- SrLaGe3 (I-42d, no. 122): r2SCAN incompressibility 54 GPa
- YAlB4 (Pbam, no. 55), (001) surface plane: r2SCAN E_vac − EF 3.3 eV
- BaLaGe3 (I-42d, no. 122): r2SCAN incompressibility 50 GPa
- Pd7In5 (Immm, no. 71): r2SCAN ΔEf -0.6 eV/atom